Formula, Symmetry, Method, Electron band mass [m_e]
Ga2InO6Sc, "P3m1, no. 156", WC, 0.24